PBE0-D3(BJ)//ωB97X-D3(BJ) gives an intermediate of the gas-phase ligand exchange Ir(CH2CHCHCH2)Cp + AlH3 → IrH(CH2CHCHCH2) + AlH2Cp (spin multiplicity 1, containing both the breaking and the forming bonds) (remark: not checked against measurements) a H_rel (298 K, separated reactants as zero) of -104.3 kJ mol⁻¹. PBE0-D3(BJ)//ωB97X-D3(BJ) gives the reactant complex (RC) for SiCl(CH3)3 + Si(OOH)(OSiH3)3 → Si(CH3)3(OOSi(OSiH3)3) + HCl (gas phase) (singlet; second reactant: a molecular model of a hydroperoxide; surface modeled: silica) (remark: not checked against measurements) a H_rel (298 K, separated reactants as zero) of -32.3 kJ mol⁻¹. ωB97M-V//ωB97X-D3(BJ) gives the reactant complex of the gas-phase reaction HfCp2Cl2 + C6H5OH → Hf(OC6H5)Cp2Cl + HCl (singlet; second reactant: a molecular model of a phenolic hydroxyl; surface modeled: an oxidised carbon mask, or a resist) (remark: not checked against measurements) a H_rel (298 K, separated reactants as zero) of -37.4 kJ mol⁻¹. r2SCAN-D4//ωB97X-D3(BJ) predicts that an intermediate in the gas-phase ligand-exchange reaction Ni(CH2CHCH2)2 + BH3 → NiH(CH2CHCH2) + BH2CH2CHCH2 (spin multiplicity 1, containing both the breaking and the forming bonds) (remark: not checked against measurements) has a H_rel (298 K, separated reactants as zero) of -116.1 kJ mol⁻¹.